Calculated properties

| formula | symmetry | case | method | remark | formation energy [eV] |
|---|---|---|---|---|---|
| zinc-blende gallium nitride | #216 | neutral vacant gallium site (Va_Ga), supercell of 32 atoms, under nitrogen-rich conditions | r2SCAN meta-GGA | - | 6.10 |
| monoclinic AlIn3P2As2 | #6 | neutral vacant aluminum site (Va_Al), 32-atom supercell, referenced to the pure elements | PBE+D3 | doubtful: it includes the strain energy of another functional's geometry | 4.16 |
| Pu2C3-type lanthanum sesquicarbide | - | neutral vacant carbon site (Va_C), supercell of 40 atoms, under lanthanum-rich conditions | DFT (PBE) | - | 0.53 |
| tetragonal WGeSi | #107 | neutral vacant germanium site (Va_Ge), 27-atom supercell, referenced to the pure elements | MACE-MPA-0 (machine-learned potential) | - | 1.41 |
| B82-Zr2Al | #194 | neutral vacant aluminum site (Va_Al), supercell of 36 atoms, under zirconium-rich conditions | DFT (PBE) | doubtful: it includes the strain energy of another functional's geometry | 1.76 |
| L12 Pt3Pb | Pm-3m | neutral Pt vacancy, 32-atom cell, Pb-rich | MACE-MPA-0 (machine-learned potential) | - | 0.21 |
| trigonal Cd5HgSe5Te | #156 | neutral vacant cadmium site (Va_Cd) (site 1 of 5), 36-atom supercell, referenced to the pure elements | DFT-LDA | doubtful: it includes the strain energy of another functional's geometry | 2.17 |
| B1 lead telluride | - | neutral vacant lead site (Va_Pb), supercell of 32 atoms, under tellurium-rich conditions | DFT (PBEsol) | - | 1.47 |
| PbAl2SnO6 | R3 | neutral Al vacancy (site 2 of 2), 40-atom cell, from the pure elements | DFT (PBEsol) | - | 7.48 |
| orthorhombic CuInPI | #24 | neutral vacant copper site (Va_Cu), 32-atom supercell, referenced to the pure elements | DFT-LDA | doubtful: it includes the strain energy of another functional's geometry | 0.88 |
| cubic Mg3NF3 | #221 | neutral vacant nitrogen site (Va_N), 28-atom supercell, referenced to the pure elements | AM05 | doubtful: it includes the strain energy of another functional's geometry | 5.84 |
| monoclinic Pt4GeSi3 | #6 | neutral hydrogen in an interstitial position (H_i), 32-atom supercell, referenced to the pure elements | r2SCAN+D3(BJ) | doubtful: it includes the strain energy of another functional's geometry | 1.34 |